{"compound": "CdHgSe2", "space_group": "P-4m2", "method": "LDA", "bulk elastic modulus [GPa]": 62}
{"compound": "Fe2Co3Ni3", "space_group": "P-4m2, #115", "method": "PBE", "net spin moment [μB per atom]": 1.48}
{"compound": "LaBiSc2O6", "space_group": "P3m1, #156", "system": "under 2.5 GPa pressure", "method": "PBE", "(V − V_0)/V_0 [%]": -2.398}
{"compound": "Sn3GeSe4", "space_group": "I4/mmm, #139", "method": "HSE06", "remark": "doubtful: it includes the strain energy of another functional's geometry", "E − E(P4/mmm ordering) [meV atom⁻¹]": -2.728}
{"compound": "In9Al2GaTe3Se9", "space_group": "P31m, #157", "system": "(0001)-plane biaxial strain: -1%", "method": "PBE+D3(BJ)", "directional harmonic mean hole mass ⟨1/m_h*⟩⁻¹ [m_e]": 0.199, "strain energy [meV atom⁻¹]": 1.501, "⟨σ_∥⟩ (tension positive) [GPa]": -0.820}
{"compound": "Ag9InSnBi", "space_group": "Amm2, #38", "method": "MACE-MPA-0 (machine-learned potential)", "heat of formation [eV per atom]": 0.00}
{"compound": "rock-salt RbH", "space_group": "Fm-3m", "system": "-2% biaxial strain in the (001) plane", "method": "LDA", "electron effective mass m* [m_e]": 0.44}
{"compound": "Al2SeS", "system": "two-dimensional crystal, in-plane ε_xx = ε_yy = +2%", "method": "r2SCAN", "strain energy [meV atom⁻¹]": 6.915, "average in-plane stress (tensile positive) [N/m]": 2.030}
{"compound": "CNTSe (Cu2NiSnSe4)", "space_group": "I-4, #82", "system": "(110)-plane biaxial strain: +0.5%", "method": "PET-OMat-S (machine-learned potential)", "strain energy [meV atom⁻¹]": 0.288, "⟨σ_∥⟩ (tension positive) [GPa]": 0.421}
{"compound": "NbN", "space_group": "I41md", "method": "PBEsol", "remark": "doubtful: the gap is so narrow that the bands may be inverted", "electron effective mass m* [m_e]": 0.47}
{"compound": "SrCaRe2Bi4", "space_group": "P4mm, #99", "system": "in the unit cell of SrCaMn2Bi4", "method": "rSCAN", "remark": "doubtful", "electronic density of states near the Fermi level (within about 0.2 eV) [states/eV per atom]": 0.756}
{"compound": "TiGe", "space_group": "Fm-3m, #225", "method": "PBE", "remark": "without LO-TO splitting", "maximum zone-center phonon frequency (no LO-TO splitting) [cm^-1]": 288}